Calculated properties

At the DFT-HSE06 level, TlCu3S2 in C2/m shows a theoretical E_g of 1.14 eV.